Computed values

| Compound | Space group | Case | Functional | Remark | Result |
|---|---|---|---|---|---|
| MgZn4S5 | R3m | (0001) in-plane biaxial strain of +3%, no out-of-plane cell relaxation | PBE | - | static relative permittivity 9.9 |
| Hf4Pt3NiGe4 | R3m | - | r2SCAN | - | harmonic mean of the directional hole effective masses 0.392 m₀ |
| half-Heusler LuPtBi | F-43m | - | CHGNet 0.3.0 (machine-learned potential) | - | lowest q = 0 optical phonon frequency ν_opt (minus sign if imaginary) 74.81 cm-1 |
| YAl2N3 | P3m1 | - | GW (G₀W₀@PBEsol) | - | calculated minimum vertical band gap 3.681 eV |
| Cd2ZnSe3 | I-4m2 | - | r2SCAN | - | me* 0.10 m₀ |
| PbCdI4 | P4/mmm | - | TPSS | doubtful: the gap is so narrow that the bands may be inverted | me* 0.36 m₀ |
| Al2TaNbO8 | Cm | biaxial ε∥ = -2%, (001) plane | PBE | doubtful | harmonic mean of the directional hole effective masses 1.450 m₀ |
| CsHgBr3 | I4/mcm | at 0.5 GPa | PBE | - | enthalpy difference with respect to the Pm-3m structure -1.19 meV/atom |
| BaSO4 | Cmcm | - | PBEsol | - | Debye temperature from elastic constants 275.1 K |
| Mg2V3O8 | P31c | - | PBE+U | - | cell parameter a 5.915 Å; unit-cell edge length c 9.493 Å |
| Zr3CoNi4Si4 | Pm | - | PBEsol | - | calculated band-gap energy 0.00 eV |
| Fe2GeSi | P-6m2 | +3% biaxial strain in the (0001) plane, other dimensions held | PBEsol | - | electronic DOS in a window of about ±0.4 eV centered on the Fermi energy 0.872 states/eV per atom; near-EF spin polarization -56.11 %; maximum local spin moment 1.192 Bohr magnetons; elastic strain energy 32.99 meV/atom; average in-plane normal stress (+ tensile, − compressive) 12.28 GPa |